Simulation summary

Crystal; Space group; System; Theory; Remark; Result
cubic CaSiO3 perovskite; No. 221; under uniaxial strain of -1% in the [001] direction; HSE06; -; lowest zone-centre optic mode frequency (negative when imaginary) 230.2 cm⁻¹
orthorhombic Sn4PbS2Se3; No. 44; under 3 GPa pressure; PET-OMat-S (machine-learned potential); -; lowest zone-centre optic mode frequency (negative when imaginary) -53.86 cm⁻¹
tetragonal Y2RuMg; No. 123; -; HSE06; -; lowest zone-centre optic mode frequency (negative when imaginary) 89.91 cm⁻¹
Na2Cu2ZrO4; C2/m; -; HSE06; -; lowest zone-centre optic mode frequency (negative when imaginary) 72.71 cm⁻¹
rhombohedral In4AlPAs4; No. 160; under uniaxial strain of -3% in the [11-20] direction, other dimensions fixed; PET-OMat-S (machine-learned potential); -; lowest zone-centre optic mode frequency (negative when imaginary) 32.43 cm⁻¹
LuAl; Pm-3m; +0.8% uniaxial strain along [001]; r²SCAN; doubtful: the differences between the cells may be largely numerical noise or rounding; lowest zone-centre optic mode frequency (negative when imaginary) 235.7 cm⁻¹
monoclinic Cd2ScPd2; No. 12; -; PBEsol; -; lowest zone-centre optic mode frequency (negative when imaginary) 74.40 cm⁻¹
monoclinic Ba2MgIn3; No. 8; ε_biax = -0.75% in the (001) plane; SevenNet-l3i5 (machine-learned potential); -; lowest zone-centre optic mode frequency (negative when imaginary) 45.65 cm⁻¹
zinc-blende InSb; F-43m; +1.2% uniaxial strain along [110]; PET-MAD-S 1.6 (machine-learned potential); -; lowest zone-centre optic mode frequency (negative when imaginary) 173.0 cm⁻¹
η-AuSn4; No. 68; -; PET-OMat-S (machine-learned potential); -; lowest zone-centre optic mode frequency (negative when imaginary) 32.34 cm⁻¹
rhombohedral ScCuO2; -; under uniaxial strain of -0.8% in the [1-100] direction; r²SCAN+D3(BJ)-ATM; -; "lowest zone-centre optic mode frequency (negative when imaginary) 137.5 cm⁻¹; average high-frequency dielectric constant 5.543; n∞ (orientational average) 2.354"
3R-NbS2; -; under +3% shear between [11-20] and [0001]; rVV10; -; lowest zone-centre optic mode frequency (negative when imaginary) 201.3 cm⁻¹